Calculated properties

With DFT (PBEsol), we obtain for the band of the bend of OH bonded to Si (mixed with the Si-O stretch of OH bonded to Si; motion of the slab's own bonds; the 3rd highest in wavenumber of 3 such; 2 modes per cell) at the reacting site before the step Zr-O-H* + HfCl4 → Zr-O-HfCl3* + HCl (earlier: ZrCl4 binds at O-H and loses Cl as HCl, then H2O replaces the grafted group's Cl with OH, releasing HCl (three times)) on α-cristobalite SiO2(101) slab bearing 4.9 single silanols (≡Si-OH) per square nanometer of surface (1.6 nm² per periodic cell) (remark: not checked against measurements) a per-cell infrared absorption intensity for light polarized normal to the surface of 28 km/mol.